First-principles data

Calculations on WLi$_{6}$O$_{6}$ (2-1-13) (space group R-3, #148) with PBEsol yield an E$_{surf}$ of 0.7 J/m2.